Simulation summary

Within r2SCAN, CuPtVW in Pmmm is found to have a density of states within about 0.2 eV of the Fermi energy of 0.943 states/eV per atom, an avg. Fermi velocity v_F of 3.602 10⁵ m/s, a Drude ħω_p (rms average over x, y and z) of 5.563 eV and a ρ × λ (directional average) of 6.908 10⁻¹⁶ Ω m².
HfIrAuSn in I-4m2 was studied in SCAN+rVV10, where its density of states within about 0.2 eV of the Fermi energy equals 0.366 states/eV per atom and its avg. Fermi velocity v_F equals 3.216 10⁵ m/s.
Li3Ga in Fm-3m (-3.6% biaxial strain in the (110) plane, other dimensions held) was studied in MVS, where its density of states within about 0.2 eV of the Fermi energy equals 0.350 states/eV per atom and its avg. Fermi velocity v_F equals 8.999 10⁵ m/s.
ordered Ta₂W₀.₅Mo₀.₅Ru in Amm2 was studied in LAK, where its density of states within about 0.2 eV of the Fermi energy equals 0.258 states/eV per atom.
Within BEEF-vdW, Ga₆LaZn in P4/mmm is found to have a density of states within about 0.2 eV of the Fermi energy of 0.394 states/eV per atom.
Within r2SCAN, InWO4 in Cmmm is found to have a density of states within about 0.2 eV of the Fermi energy of 0.183 states/eV per atom.
HfMgNiZn in F4̄3m was studied in LDA, where its density of states within about 0.2 eV of the Fermi energy equals 0.522 states/eV per atom, its avg. Fermi velocity v_F equals 4.009 10⁵ m/s, its G_VRH equals 56.57 GPa, its Young's modulus (Voigt–Reuss–Hill average) equals 147.9 GPa, its C11 equals 175.2 GPa and its C12 equals 104.7 GPa.
Within optB88-vdW, Ga₃LaRu₂ in P6/mmm is found to have a density of states within about 0.2 eV of the Fermi energy of 0.848 states/eV per atom.
Within SCAN, Zr2Si in I4/mcm is found to have a density of states within about 0.2 eV of the Fermi energy of 0.456 states/eV per atom.
SrIr2O6 in P-31m (+1.8% shear strain between [11-20] and [1-100]) was studied in BLYP, where its density of states within about 0.2 eV of the Fermi energy equals 0.871 states/eV per atom, its near-E_F spin polarization equals 2.34 % and its maximum site-projected spin moment equals 0.175 μ_B.
Within LDA, FeHfNb in Imma is found to have a density of states within about 0.2 eV of the Fermi energy of 0.855 states/eV per atom.
Within PBEsol, CoIn₂Ir₃Zr₂ in C222 (+1% (010) biaxial strain) is found to have a density of states within about 0.2 eV of the Fermi energy of 0.343 states/eV per atom, an E(ε) − E(0) of 2.601 meV/atom and an average in-plane normal stress (+ tensile, − compressive) of 2.259 GPa.
AlAsBSb in Pmm2 (+0.5% (001) biaxial strain) was studied in PBEsol, where its density of states within about 0.2 eV of the Fermi energy equals 0.073 states/eV per atom, its E(ε) − E(0) equals 0.417 meV/atom and its average in-plane normal stress (+ tensile, − compressive) equals 0.684 GPa.
TaTe₆Zr₂ in P3̄m1 was studied in r²SCAN+D3(BJ), where its density of states within about 0.2 eV of the Fermi energy equals 0.418 states/eV per atom.
Within r²SCAN+SOC, F₅PdRb₂ in P4/mmm (+2.4% (100) biaxial strain) is found to have a density of states within about 0.2 eV of the Fermi energy of 0.074 states/eV per atom, an E(ε) − E(0) of 5.451 meV/atom and an average in-plane normal stress (+ tensile, − compressive) of 1.780 GPa.
BaHgSbH in P4/nmm was studied in PBEsol, where its density of states within about 0.2 eV of the Fermi energy equals 0.184 states/eV per atom, its G_VRH equals 22.07 GPa, its Young's modulus (Voigt–Reuss–Hill average) equals 56.13 GPa, its C11 equals 79.42 GPa, its C12 equals 24.94 GPa and its C13 equals 28.90 GPa.